DFT results

Task: estimate the hybrid DFT (HSE06) result for Bi2GaO6Sc in R-3, No. 148.
Answer: theoretical smallest direct gap 3.970 eV

Task: estimate the DFT-PBE result for In5GaAlN7 in R3m (+2.4% biaxial strain in the (0001) plane, other dimensions held).
Answer: mean distance to the nearest neighbour 2.101 Å, shortest distance from Al to its first shell of neighbours 1.890 Å and longest distance from Al to its first shell of neighbours 2.108 Å